Crystal  Space group  Method  Result
TeSe4  Cc, monoclinic  r²SCAN+rVV10 shifted to the HSE06 gap  zero-frequency electronic refractive index 3.36; ion-clamped dielectric constant 11.3; real refractive index (589 nm) 3.87; birefringence Δn at long wavelengths 0.747; birefringence (λ = 589 nm) 0.755; direct optical absorption onset E_onset at 1 μm⁻¹ 1.31 eV
CaVAsO6  P-31c  r²SCAN shifted to the HSE06 gap  zero-frequency electronic refractive index 2.16; ion-clamped dielectric constant 4.66; real refractive index (589 nm) 2.27; birefringence Δn at long wavelengths 0.182; birefringence (λ = 589 nm) 0.213; Abbe no. 13
CdGeN2  I-42d, tetragonal  r²SCAN shifted to the HSE06 gap  zero-frequency electronic refractive index 2.37; ion-clamped dielectric constant 5.64; real refractive index (589 nm) 2.58; birefringence Δn at long wavelengths 0.020; birefringence (λ = 589 nm) 0.084; direct optical absorption onset E_onset at 1 μm⁻¹ 2.09 eV
MnO(SO4)  Pnma  r²SCAN+U shifted to the HSE06 gap  zero-frequency electronic refractive index 2.22; ion-clamped dielectric constant 4.91; real refractive index (589 nm) 2.57; birefringence Δn at long wavelengths 0.468; birefringence (λ = 589 nm) 0.598; direct optical absorption onset E_onset at 1 μm⁻¹ 2.08 eV
PuCoSb  F-43m, cubic  r²SCAN shifted to the HSE06 gap  zero-frequency electronic refractive index 4.55; ion-clamped dielectric constant 20.7; real refractive index (589 nm) 4.77; direct optical absorption onset E_onset at 1 μm⁻¹ 0.85 eV; computed absorption edge offset above Eg 0.27 eV; direct optical absorption onset E_onset at 10 μm⁻¹ 1.15 eV
Rb2ZnSnTe4  I-42m  r²SCAN+rVV10 shifted to the HSE06 gap  zero-frequency electronic refractive index 2.61; ion-clamped dielectric constant 6.84; real refractive index (589 nm) 3.09; birefringence Δn at long wavelengths 0.341; birefringence (λ = 589 nm) 0.471; direct optical absorption onset E_onset at 1 μm⁻¹ 2.24 eV
Cs2Na2ZnAs2  R-3m, rhombohedral  r²SCAN+rVV10 shifted to the HSE06 gap  zero-frequency electronic refractive index 2.41; ion-clamped dielectric constant 5.79; real refractive index (589 nm) 3.02; birefringence Δn at long wavelengths 0.448; birefringence (λ = 589 nm) 0.680; direct optical absorption onset E_onset at 1 μm⁻¹ 2.02 eV
GaSbS3  Pnma, orthorhombic  r²SCAN+rVV10 shifted to the HSE06 gap  zero-frequency electronic refractive index 2.90; ion-clamped dielectric constant 8.38; real refractive index (589 nm) 3.22; birefringence Δn at long wavelengths 0.259; birefringence (λ = 589 nm) 0.359; direct optical absorption onset E_onset at 1 μm⁻¹ 2.36 eV
Cs2Mo5O16  C2/c, monoclinic  r²SCAN shifted to the HSE06 gap  zero-frequency electronic refractive index 2.06; ion-clamped dielectric constant 4.24; real refractive index (589 nm) 2.12; birefringence Δn at long wavelengths 0.049; birefringence (λ = 589 nm) 0.053; Abbe no. 24
C7H6N4O4  P-1, triclinic  r²SCAN+rVV10 shifted to the HSE06 gap  zero-frequency electronic refractive index 2.19; ion-clamped dielectric constant 4.79; real refractive index (589 nm) 3.26; birefringence Δn at long wavelengths 1.240; birefringence (λ = 589 nm) 3.170; direct optical absorption onset E_onset at 1 μm⁻¹ 2.10 eV
CuPuH2Cl8  P-1, triclinic  r²SCAN+rVV10 shifted to the HSE06 gap  zero-frequency electronic refractive index 1.84; ion-clamped dielectric constant 3.40; real refractive index (589 nm) 1.91; birefringence Δn at long wavelengths 0.156; birefringence (λ = 589 nm) 0.175; Abbe no. 13
La3FeGaS7  P6_3, hexagonal  r²SCAN shifted to the HSE06 gap  zero-frequency electronic refractive index 2.37; ion-clamped dielectric constant 5.61; real refractive index (589 nm) 2.46; birefringence Δn at long wavelengths 0.017; birefringence (λ = 589 nm) 0.021; Abbe no. 20
Ac3FeGa2O9  P-3m1, trigonal  r²SCAN+U shifted to the HSE06 gap  zero-frequency electronic refractive index 2.09; ion-clamped dielectric constant 4.38; real refractive index (589 nm) 2.14; birefringence Δn at long wavelengths 0.005; birefringence (λ = 589 nm) 0.006; Abbe no. 35
Li2SrNpCl8  P2/m, monoclinic  r²SCAN+rVV10 shifted to the HSE06 gap  zero-frequency electronic refractive index 1.72; ion-clamped dielectric constant 2.96; real refractive index (589 nm) 1.75; birefringence Δn at long wavelengths 0.058; birefringence (λ = 589 nm) 0.065; Abbe no. 33
C9H15N5O3  P-1, triclinic  r²SCAN+rVV10 shifted to the HSE06 gap  zero-frequency electronic refractive index 1.76; ion-clamped dielectric constant 3.11; real refractive index (589 nm) 1.82; birefringence Δn at long wavelengths 0.459; birefringence (λ = 589 nm) 0.553; Abbe no. 17
KGaGeO4  P31c, trigonal  r²SCAN shifted to the HSE06 gap  zero-frequency electronic refractive index 1.62; ion-clamped dielectric constant 2.62; real refractive index (589 nm) 1.64; birefringence Δn at long wavelengths 0.023; birefringence (λ = 589 nm) 0.025; Abbe no. 48
GaTa2V2Se8  Imm2  r²SCAN shifted to the HSE06 gap  zero-frequency electronic refractive index 3.28; ion-clamped dielectric constant 10.8; real refractive index (589 nm) 3.42; birefringence Δn at long wavelengths 0.129; birefringence (λ = 589 nm) 0.644; direct optical absorption onset E_onset at 1 μm⁻¹ 1.12 eV
Ba6PdSe5  C2/m  r²SCAN+rVV10 shifted to the HSE06 gap  zero-frequency electronic refractive index 2.42; ion-clamped dielectric constant 5.85; real refractive index (589 nm) 2.90; birefringence Δn at long wavelengths 0.002; birefringence (λ = 589 nm) 0.034; direct optical absorption onset E_onset at 1 μm⁻¹ 2.23 eV
PbSnS2  Pmc2_1, orthorhombic  r²SCAN shifted to the HSE06 gap + spin-orbit coupling  zero-frequency electronic refractive index 3.51; ion-clamped dielectric constant 12.4; real refractive index (589 nm) 4.38; birefringence Δn at long wavelengths 0.247; birefringence (λ = 589 nm) 0.275; direct optical absorption onset E_onset at 1 μm⁻¹ 1.36 eV
La2CuInSe5  Pnma, orthorhombic  r²SCAN shifted to the HSE06 gap  zero-frequency electronic refractive index 3.00; ion-clamped dielectric constant 9.02; real refractive index (589 nm) 3.41; birefringence Δn at long wavelengths 0.062; birefringence (λ = 589 nm) 0.125; direct optical absorption onset E_onset at 1 μm⁻¹ 1.55 eV
C7H8O2  P2_1/c, monoclinic  r²SCAN+rVV10 shifted to the HSE06 gap  zero-frequency electronic refractive index 1.64; ion-clamped dielectric constant 2.70; real refractive index (589 nm) 1.66; birefringence Δn at long wavelengths 0.130; birefringence (λ = 589 nm) 0.139; Abbe no. 58
In2NpO6  P4_2/mnm, tetragonal  r²SCAN shifted to the HSE06 gap  zero-frequency electronic refractive index 2.12; ion-clamped dielectric constant 4.48; real refractive index (589 nm) 2.18; birefringence Δn at long wavelengths 0.096; birefringence (λ = 589 nm) 0.101; Abbe no. 22
BaBi2Mo4O16  C2/c, monoclinic  r²SCAN shifted to the HSE06 gap  zero-frequency electronic refractive index 2.21; ion-clamped dielectric constant 4.88; real refractive index (589 nm) 2.29; birefringence Δn at long wavelengths 0.035; birefringence (λ = 589 nm) 0.046; Abbe no. 21
KH2Cl3  C2/c, monoclinic  r²SCAN shifted to the HSE06 gap  zero-frequency electronic refractive index 1.60; ion-clamped dielectric constant 2.56; real refractive index (589 nm) 1.62; birefringence Δn at long wavelengths 0.145; birefringence (λ = 589 nm) 0.155; Abbe no. 47